Crystal; Space group; System; Method; Result
AlZnSbTe; R3m; +1% uniaxial strain along [1-100]; PET-OMat-S (machine-learned potential); "ΔE vs. the undeformed cell 0.654 meV/atom; axial stress under uniaxial loading (tensile positive) 0.678 GPa"
Zn3Cu2Rh; P4/mmm; -; HSE06; DOS within ~0.2 eV of EF 0.223 states/eV per atom